DFT results

SiGeO4 in C2221 / PET-OMAD-S (machine-learned potential) / shear modulus (Hill average) 28.73 GPa / Young's modulus (Hill average) 54.61 GPa / highest zone-centre vibration of the computed cell 1082 cm⁻¹ / energy of mixing from SiO2 and GeO2 in the P41212 structure 13.30 meV/atom / Poisson's ratio (Hill average) -0.050 / longitudinal speed of sound in a polycrystal 4.188 km/s
trigonal F6FeInSr in P3m1 / DFT (PBEsol) (remark: without LO-TO splitting) / highest zone-center phonon 477 cm-1
rhombohedral ordered Ga0.25Al0.75As0.25Sb0.75 in R3m, +1.5% uniaxial strain along [1-100] / PET-OMat-S+D3(BJ) (machine-learned potential) / lowest optical phonon at the zone centre (negative if imaginary) 36.53 cm⁻¹
tetragonal Ag4Rh in I4/m, +2.4% uniaxial strain along [001], other dimensions held / r2SCAN meta-GGA / lowest optical phonon at the zone centre (negative if imaginary) 100.2 cm⁻¹
orthorhombic PdY in Cmcm / vdW-DF-cx / volume 21.6 Å³/atom
tetragonal PtTi2 in I4/mmm / PBEsol+DMFT / largest lasting moment of a d shell in the paramagnet 0.096 μB / largest instantaneous moment of a d shell 1.631 μB / mass enhancement of the quasiparticles 1.136
orthorhombic Mo2NbNi3Ti6 in Cmmm / PET-OMat-S (machine-learned potential) / bulk modulus 150 GPa
orthorhombic GaLa2Pt in Amm2 / r2SCAN meta-GGA / transverse speed of sound in a polycrystal 1.275 km/s / elastic Debye temperature 144.2 K
MgCd2Te3 in Cmc21, -1.5% uniaxial strain along [001] / r2SCAN meta-GGA (remark: without LO-TO splitting) / highest zone-center phonon 251 cm-1
tetragonal As4BeGe2Zn in I-4, -0.5% uniaxial strain along [110] / MN12-SX / calculated smallest direct gap 1.209 eV
A15 PtTi3, +3% shear strain between [001] and [110] / TM / density of states within about 0.2 eV of the Fermi level 1.214 states/eV per atom / energy relative to the unstrained cell 2.236 meV/atom / shear stress 1.648 GPa
trigonal CsHgI6In in P312 / PET-MAD-S 1.6 (machine-learned potential) / shear modulus (Hill average) 3.20 GPa / Young's modulus (Hill average) 8.81 GPa / elastic constant C11 19.94 GPa / elastic constant C12 11.91 GPa / elastic constant C13 7.55 GPa / elastic constant C33 16.31 GPa